Y3In3SeS5 in Cm by DFT (r2SCAN) → directionally averaged long-wavelength refractive index 2.678
Rb₂Bi₂O₅ in No. 1 by DFT (PBEsol) → directionally averaged long-wavelength refractive index 1.988